r2SCAN+U predicts that monoclinic iron chromium vanadium oxide Fe3CrV4O16 [C2] has a theoretical bandgap of the Li-filled structure of 0.90 eV.